Calculations on the (010) surface of PtNiGe2 [P21/m] (7.2 Å film) with DFT-PBE yield an average DOS within approximately ±0.2 eV of the Fermi level of 0.516 states/eV per atom.

Calculations on tetragonal Al4CuIr (100) [I422] (t_film = 6.1 Å) with vdW-DF-cx yield an average DOS within approximately ±0.2 eV of the Fermi level of 0.395 states/eV per atom.